DFT results

α-quartz SiO2 (space group P3221), Nb on Si's site, charge -1, spin 1, about C2 symmetry, nucleus: O with 1 Si at 1.58 Å and 1 Nb at 1.97 Å, 1.97 Å from the atom with the most spin, mean of 2 alike / r²SCAN on HSE06 geometries (remark: in a test radical the isotropic part was over 25% off the all-electron value) / isotropic ¹⁷O hyperfine coupling a: -0.44 MHz / axial ¹⁷O hyperfine coupling b (A∥ = a + 2b): -2.04 MHz